First-principles data

At the r2SCAN+rVV10 level, zinc blende Zn0.67Mg0.33O with uncompensated vacancies on 4.17% of the O sites (σ = 0, single SQS configuration, Zn32Mg16O46) shows a mean Bader charge of Zn of 1.18 e, a mean Bader charge of Mg of 1.73 e and a mean Bader charge of O of -1.43 e.
At the r2SCAN+rVV10 level, rock salt ZnO with La on 8.33% of the cation sites and compensating vacancies on 4.17% of the cation sites (stress-free, one quasi-random Zn42La4O48 cell) shows a mean Bader charge of Zn of 1.32 e, a mean Bader charge of La of 2.08 e and a mean Bader charge of O of -1.32 e.
At the r2SCAN+rVV10 level, cubic rocksalt (B1) ZnO with sodium and gallium substituting 8.33% and 8.33% of the cations, respectively (σ = 0, single SQS configuration, Zn40Na4Ga4O48) shows a mean Bader charge of Zn of 1.33 e, a mean Bader charge of Ga of 1.96 e, a mean Bader charge of Na of 0.85 e and a mean Bader charge of O of -1.34 e.
At the r2SCAN+rVV10 level, zinc blende ZnO co-doped with 25% Na and 25% Sc on the cation sites (σ = 0, single SQS configuration, Zn24Na12Sc12O48) shows a mean Bader charge of Zn of 1.26 e, a mean Bader charge of Sc of 2.00 e, a mean Bader charge of Na of 0.85 e and a mean Bader charge of O of -1.34 e.
At the r2SCAN+rVV10 level, ZB ZnO containing aluminum dopants on 12.5% of cation sites and compensating cation vacancies at a site fraction of 6.25% (σ = 0, single SQS configuration, Zn39Al6O48) shows a mean Bader charge of Zn of 1.28 e, a mean Bader charge of Al of 2.56 e and a mean Bader charge of O of -1.36 e.